Simulation summary

compound; symmetry; case; method; remark; result
rhombohedral La₂IrAg; R3̄m, rhombohedral; (112̄0) slab, 8.4 Å slab; r²SCAN+SOC; -; calculated band gap 0.00 eV
Nb2Cr3Si; P63/mmc; neutral Cr vacancy, 36-atom cell, from the pure elements; SCAN+rVV10; doubtful: it includes the strain energy of another functional's geometry; energy of formation 3.27 eV
tetragonal Mg₂RuPt₉; P4/mmm, tetragonal; iron incorporated on the ruthenium sublattice (Fe_Ru), substituted fraction x = 1/4; DFT (r2SCAN); doubtful: the cells may be in different spin or electronic states, so their differences needn't come from the stated change; "density of states within about 0.4 eV of the Fermi energy 0.768 states/eV per atom; net magnetic moment of the simulation cell (spin only) 8.75 μB"
ReTe2; -; neutral Te vacancy (site 3 of 4) in a sheet, 36-atom cell; hybrid DFT (HSE06); -; "calculated width of the largest electronic gap close to EF 1.141 eV; calculated energy gap between occupied and unoccupied states 1.141 eV"
GeSeTe; P21/m; sheet, 2 layers; r²SCAN+rVV10; -; cleavage energy Ecl 0.42 J/m^2
trigonal Li₃CeBi₂; P3̄m1, trigonal; -; PBEsol+D3(BJ); doubtful: it includes the strain energy of another functional's geometry; formation energy from the elements -0.65 eV/atom
orthorhombic Ca₈Pd₆CuAg; Fmm2, orthorhombic; -; DFT (r2SCAN); -; "ρ_calc 4.929 g cm⁻³; mean NN distance 2.858 Å; a-axis length 7.944 Å; unit cell dimension b 8.826 Å; lattice constant c 21.73 Å; Cu–neighbour distance averaged over the 2 closest atoms 2.563 Å"
tetragonal ScZn₂Ga; P4/mmm, tetragonal; neutral gallium vacancy defect (Vac_Ga), relative to the pure elements, supercell of 32 atoms; hybrid DFT (HSE06); doubtful: it includes the strain energy of another functional's geometry; energy of formation 1.83 eV
monoclinic Ru₅Rh; Cm, monoclinic; (0 1 0) slab, 4.0 Å slab; hybrid DFT (HSE06); -; work function φ 4.36 eV
monoclinic YPd₄Zn₈; C2/m, monoclinic; neutral yttrium antisite on the palladium site (Y_Pd), relative to the pure elements, supercell of 26 atoms; hybrid DFT (HSE06); doubtful: it includes the strain energy of another functional's geometry; energy of formation 2.43 eV
tetragonal ordered Ti₂Ge₀.₅Si₀.₅; P4/mcc, tetragonal; (1 0 1) slab, 5.8 Å slab; DFT (r2SCAN); -; work function φ 3.62 eV
tetragonal ordered Nb₂W₂.₅Mo₀.₅; P4/mmm, tetragonal; (1 0 1) slab, 12.5 Å slab; hybrid DFT (HSE06); -; density of states within about 0.2 eV of the Fermi energy 0.601 states/eV per atom